First-principles data

- amorphous Al2O3 with 7.2 OH per nm², reaction SiH3Cl → SiH3* + Cl*, 1.11 nm² cell: HSE06-D3(BJ)//r2SCAN+rVV10 (remark: not checked against measurements; a product has no bond to the surface, and might desorb; one patch of a glass that a learned potential made; the slab has a lower form) energy change from isolated reactants to adsorbed products, surface annealed -1.11 eV